{"compound": "one nitrogen atom on free-standing monolayer hexagonal BN with a four-atom pore made by removing one B and its three neighbours", "method": "RPBE-D3(0) on r2SCAN+rVV10 geometries", "remark": "r2SCAN+rVV10 missed the one such barrier measured; bonds of the sheet break open; only between two bound sites, not for getting free; leaving the opening costs more; changing places with one of the sheet's atoms may be far easier; partly strain, at r2SCAN+rVV10's lattice constant", "permeation barrier across the sheet relative to the landing site [eV]": 0.06}
{"compound": "single Ga atom on freestanding monolayer 1H-MoTe₂ with an O_Te substitutional defect in the upper face", "method": "HSE06+rVV10 on r2SCAN+rVV10 geometries", "remark": "not checked against measurements", "out-of-plane diffusion barrier across the sheet from the top side, from the landing site [eV]": 2.65, "through-layer migration barrier for an atom landing on the lower face, relative to its landing site [eV]": 2.02}